MgRb2Cl4 in I4/mmm by r2SCAN -> frequency of the highest optical mode at Γ in the computed cell 276.9 cm-1